Q: What does vdW-DF-cx give for LaRhP in I41md?
A: The D(E) averaged from about 0.2 eV below to about 0.2 eV above E<sub>F</sub> is 0.548 states/eV per atom.